We ran DFT-r2SCAN on Sr₂Os₄GeP₃ (space group Amm2) (at the lattice parameters of Sr₂Fe₄GeP₃) and found that its mean distance to the nearest neighbour is 2.452 Å and its mean distance from the Os site to its 4 nearest neighbours is 2.320 Å.